r2SCAN+rVV10 run on SrMg₃Ag₂ in P6/mmm, No. 191, Agᵢ (q = 0) defect, 36-atom host supercell finished: electronic DOS in a window of about ±0.4 eV centered on the Fermi energy = 0.475 states/eV per atom
DFT-HSE06 run on hP12-WB2 in P63/mmc, Ga substituting for B (site 2 of 3), 1 in 32 finished: electronic DOS in a window of about ±0.4 eV centered on the Fermi energy = 0.223 states/eV per atom
HSE12s run on TaPt in P4/nmm, No. 129, Pd_Pt defect, 1-in-16 replacement finished: electronic DOS in a window of about ±0.4 eV centered on the Fermi energy = 0.364 states/eV per atom
DFT-PBEsol run on PtAg2Cu3 in Pmmm, Zn substituting for Ag, 1 in 12 finished: electronic DOS in a window of about ±0.4 eV centered on the Fermi energy = 0.336 states/eV per atom